{"compound": "Si", "space_group": "Fd-3m, No. 227", "system": "ordered Al-for-Si substitution (1 per 16 Si sites), F-43m Si15Al cell, zero net charge, (111)[11-2] shear deformation with all other strains free to relax", "method": "r2SCAN meta-GGA", "distance between the Si-Al neighbours that the load stretches most (at 38.5% shear strain) [Å]": 2.516, "distance between the Si-Al neighbours that the load stretches most (at 42% shear strain) [Å]": 2.526}